Computed values

HSE06 hybrid DFT predicts that a regular Hf-O bond near the interface of the (100) face of orthorhombic Hf₀.₅Zr₀.₅O₂ on amorphous Al₂O₃ (0.0 Å into the amorphous Al2O3 from interface 1, total charge 0, reaction: among the atoms of Hf-O + H2, a step that breaks Hf-O and H-H and forms Zr-H, Al-H and O-H) (remark: one path at one site in one model; a more direct path may be much lower; more than one step, with one saddle converged; not checked against measurements) has an activation barrier in the forward direction of 1.91 eV and a reverse activation energy of 1.37 eV.